Simulation summary

Formula, Symmetry, System, Theory, Remark, Result
Ti₄RhAl₃, P1, -, HSE06, -, density of states within about 0.4 eV of the Fermi energy 0.578 states/eV per atom
(100)-oriented TaRhCoZn surface, I4̄m2, 6.0 Å film, HSE12+SOC, doubtful: it includes the strain energy of another functional's geometry, surface energy γ 2.7 J/m2
Ni₅Ga₂Sb, I4/mmm, -, r2SCAN+rVV10, -, mean atomic volume 12 Å3/atom
InGa2Al5As8, Cm, "B substituting for Al (site 1 of 5), 1 in 10", HSE06, -, theoretical widest DOS gap near the Fermi level E_F 1.438 eV; theoretical gap between the highest occupied and lowest unoccupied levels 1.438 eV
ordered Nb₃Se₁.₅S₀.₅, Amm2, -, r2SCAN+D3(BJ), -, density 7.295 g cm⁻³; mean nearest-neighbour distance 2.644 Å; cell length a 4.771 Å; b lattice parameter 4.770 Å; unit-cell parameter c 16.53 Å; mean nearest-neighbour (NN) distance of selenium for a coordination number of 5 2.696 Å
MnRu₁₅Si₈, Cm, -, HSE06, -, density of states within about 0.4 eV of the Fermi energy 0.465 states/eV per atom; spin polarization P close to the Fermi level 0.71 %; highest spin moment of any atom 3.760 Bohr magnetons
Rh₃AuZn₄, Pmmm, "Cd_Au center, 1 in 4", r2SCAN+rVV10, -, density of states within about 0.4 eV of the Fermi energy 0.292 states/eV per atom
(100)-oriented Na₂MgSnSe₄ surface, I4̄, 17.2 Å film, MS1, -, IP 6.1 eV
(001)-oriented FeF₂ surface, Pbcn, 9.8 Å film, HSE06, not the ground state, IP 6.1 eV
TiTa6W5, Immm, "(001) surface, 13.6 Å film", HISS, -, workfunction 5.1 eV
(101̄0)-oriented Tl₂ZrF₆ surface, P3̄m1, 15.8 Å film, HSE06, -, IP 8.1 eV
Ta3Mo4, R-3m, "(10-11) surface, 11.4 Å film", HSE06, -, density of states within about 0.2 eV of the Fermi energy 0.522 states/eV per atom